{"compound": "La2Au3Ga2", "space_group": "Cmcm", "method": "DFT-r2SCAN", "average Bader charge of La [e]": 1.59, "average Bader charge of Au [e]": -1.17, "average Bader charge of Ga [e]": 0.16}
{"compound": "NaPbInCl4", "space_group": "P2_1/m", "method": "r2SCAN+rVV10", "average Bader charge of Na [e]": 0.87, "average Bader charge of Pb [e]": 1.33, "average Bader charge of In [e]": 0.78, "average Bader charge of Cl [e]": -0.75}